Computed values

r²SCAN+SOC predicts that a Si dopant on a Ga site (SiGa) (next to 2 As, 1 P and 1 Sb) in Ga₆PAs₃Sb₂ (C2, #5) (substitution level 1/24) (remark: doubtful: it includes the strain energy of another functional's geometry) has a substitution energy E_sub of 1.33 eV.
DFT (r2SCAN) gives a F dopant on an O site (FO) in CsRb₂IrO₄ (I4̄m2, #119) (substitution level 1/16) a substitution energy E_sub of -2.13 eV.